crystal, space group, system, method, remark, result
iron cobaltite, "Imma, orthorhombic", "(110) surface plane, half a plane of Co termination above CoFeO₄", r2SCAN+U, -, γ_surf 1.4 J/m²
BaPdGe₃, "I4mm, tetragonal", "germanium–palladium anti-site defect pair, charge: 0", r2SCAN meta-GGA, -, E_f (close antisite pair) 0.56 eV
zircon-type hafnium(IV) silicate, -, F(O)–Al(Si) complex, r2SCAN meta-GGA, -, lowest energy found relative to the nearest-neighbour configuration for defects 3.3 Å apart in charge state 0 0.80 eV; lowest energy found relative to the nearest-neighbour configuration for defects 3.53 Å apart in charge state 0 0.81 eV; lowest energy found relative to the nearest-neighbour configuration for defects 3.99 Å apart in charge state 0 0.64 eV; lowest energy found relative to the nearest-neighbour configuration for defects 4.34 Å apart in charge state 0 0.84 eV
Sc6TeO12, R-3, "Mg on Sc's site, in the growth that favours it most", r2SCAN with HSE06 band edges, further charges may be stable, defect formation energy at mid-gap 0.25 eV
C₁₀H₈CoN₆O₄S₂, "P1̄, triclinic", "(111) surface plane, H (out of CHN) termination above H and C, from the bulk band edges", HSE06 hybrid DFT, -, E_vac − E_VBM 5.9 eV
Li23Sr6, Fm-3m, "(110) surface, ending in half a plane of Li over Li11Sr2", r2SCAN meta-GGA, -, work function 2.9 eV
α-sodium tetrahydroaluminate, -, "(112) surface plane, H termination above H", r2SCAN meta-GGA, -, "surface relaxation Δz of the outer H atoms (relative to the slab center, outward positive) 0.17 Å"
Ba₂TiSi₂O₈, "P4bm, tetragonal", K(Ba), r2SCAN with HSE06 band edges, further charges may be stable, full width at half maximum of the emission band at 300 K for electron capture at charge 0 0.85 eV
Y2MgMnO6, C2/m, "(110) surface, ending in half a plane of Mg over O", r2SCAN+U, -, unoccupied surface-state depth (Ec − Ess) 0.59 eV; isotropic surface stress f (tensile positive) -1.3 N/m
half-Heusler TiPtGe, "F4̄3m, cubic", Sb(Ge), HSE06 hybrid DFT, further charges may be stable, (+1/0) donor level above the valence band 1.38 eV; donor ionization energy (+1/0) 0.25 eV
hafnium indium carbide MAX phase, "P6₃/mmc, hexagonal", "(101̄0) surface plane, In (out of Hf₂In) termination above 2 Hf (out of Hf₂In) and 2 C", r2SCAN meta-GGA, -, work function 3.9 eV
Ti₈ON₄, "P4̄m2, tetragonal", "(001) surface plane, Ti termination above O", r2SCAN meta-GGA, -, work function 2.9 eV